| crystal | symmetry | system | experiment | functional | result |
|---|---|---|---|---|---|
| cubic Mg₂Ge | - | - | a = 6.38 Å (antifluorite, 298 K), density = 3.09 g/cm³ (cubic) | DFT-r2SCAN | cell parameter a 6.356 Å; crystallographic density Dx 3.136 g/cm3; average nearest-neighbor distance 2.752 Å; average nearest-neighbor distance around Mg (CN = 4) 2.752 Å |
| ZrSi2O6 | C2/m | - | - | RPA@r2SCAN | formation energy -3.14 eV atom⁻¹ |
| Mg₂GeO₄ | Fd-3m, cubic | -3% uniaxial deformation along [001] | - | DFT-r2SCAN | E_strain 6.485 meV atom⁻¹; longitudinal stress in uniaxial tension (+) or compression (−) -6.802 GPa |
| wurtzite ZnO | - | (10-10) plane strained biaxially by +1.6%, remaining dimensions unchanged | unstrained ZnO (hexagonal, P63mc): band gap = 3.3 eV | GLLB-SC | calculated E_gap 2.23 eV |